Simulation summary

According to DFT-r2SCAN, BiSrBS4 [No. 12] has a mean bond length at the Sr site for 9-fold coordination of 3.253 Å.

According to DFT-HSE06, Rb2TeBr3Cl3 [No. 8] has a calculated Eg of 2.81 eV.

According to DFT-HSE06, Cd2SSe [R3m] (-1.5% biaxial strain in the (0001) plane) has a calculated minimum direct band gap of 1.616 eV.

At the AM05 level, Cd4SeTe3 [Amm2] (remark: doubtful: it includes the strain energy of another functional's geometry) shows an E_f of -0.44 eV/atom.